Calculated properties

When a Ti-for-B substitution in cubic boron arsenide [F4̄3m, No. 216] (charge state -1, 2 unpaired electrons, off-site Ti resembling a vacancy-interstitial pair) is calculated with hybrid DFT (HSE06) (remark: from a small supercell, whose images affect the defect strongly), the Ti–B distance for the 3 nearest B atoms among the neighbors of Ti and of its initial site is 2.21 Å, the Ti–B bond-stretching force constant k (3 closest B among the neighbours of Ti and of its original site) is 5.0 eV/Å², the Ti–As distance for the 3 nearest As atoms among the neighbors of Ti and of its initial site is 2.39 Å, the Ti–As bond-stretching force constant k (3 closest As among the neighbours of Ti and of its original site) is 9.6 eV/Å², the Ti–As distance (4th to 6th nearest As among the neighbors of Ti and of its initial site) is 2.59 Å and the k_stretch(Ti–As) for the 4th–6th closest As to Ti among those adjacent to it or to its initial site is 6.2 eV/Å².